Formula	Case	Functional	Remark	Result
amorphous 1:3:6 indium-gallium-zinc oxide	O atom (neighbours Zn at 1.95 Å (which has 4 O), Zn at 1.99 Å (4 O), Zn at 2.01 Å (4 O), Zn at 2.11 Å (4 O)), defect-free, quenched sample 6, 1 eV broadening, energy scale calibrated to ZnO's measured peak	r2SCAN with half a core hole	such values missed their lab check; a learned potential made the glass	O K-edge absorption threshold (taken at a cross-section of 0.25 Mb) 531.97 eV; O K-edge XAS centroid (528–548 eV) 538.67 eV; oxygen K-edge absorption peak energy (1st of 3 peaks) 534.5 eV; energy position of oxygen K-edge XANES peak 2 of 3 536.7 eV; O K-edge XANES peak position (peak 3 of 3) 546.1 eV
non-crystalline InGaZnO4 formed by cooling at 3 kelvin per picosecond	O atom (neighbours In at 2.08 Å (which has 5 O), In at 2.10 Å (4 O), In at 2.17 Å (6 O); 2.85 Å from the defect) at an O vacancy (charge 0; the missing O was bonded to 1 In, 1 Ga and 2 Zn; nearest metals Ga at 1.7 Å, Zn at 1.7 Å, In at 2.6 Å, Zn at 2.8 Å and Ga at 3.7 Å), 1 eV broadening, energy scale calibrated to ZnO's measured peak	r2SCAN with a full core hole	such values missed their lab check; a learned potential made the glass	O K-edge absorption threshold (taken at a cross-section of 0.25 Mb) 531.04 eV; O K-edge XAS centroid (528–548 eV) 538.04 eV; oxygen K-edge absorption peak energy (1st of 4 peaks) 532.9 eV; energy position of oxygen K-edge XANES peak 2 of 4 535.3 eV; O K-edge XANES peak position (peak 3 of 4) 538.7 eV; energy position of peak 4 of 4 in the O K-edge X-ray absorption near-edge structure 546.6 eV